[r2SCAN + a wind-force scattering model] OsAl [Pm-3m, cubic], jump of one host Os atom into a neighboring Os vacancy, 3 Å hop along (1, 0, 0) in fractional coordinates (remark: this method missed its lab check; its sign is often wrong in transition metals): electron-wind coefficient K = Z*_wind ρ for current along the jump (negative for a push along the electron flow) = -92 uOhm cm
[RPBE + a wind-force scattering model] Ru [P6_3/mmc, hexagonal], jump of one solute Pd atom into a neighboring Ru vacancy, 2.7 Å hop along (1, 1, 0) in fractional coordinates (remark: the same calculation in r2SCAN missed its lab check; its sign is often wrong in transition metals): electron-wind coefficient K = Z*_wind ρ for current along the jump (negative for a push along the electron flow) = -32 uOhm cm